Calculated properties

Within ωB97M-V//ωB97X-D3(BJ), gaseous NbF5(SMe2) (name: (dimethyl sulfide)pentafluoroniobium) is found to have a S 3p character of the orbital vacated on vertical ionization of 75 %, a H 1s character of the orbital vacated on vertical ionization of 10 %, a F 2p character of the orbital vacated on vertical ionization of 5 % and an RMS radius of the orbital vacated by vertical ionization of 1.7 Å.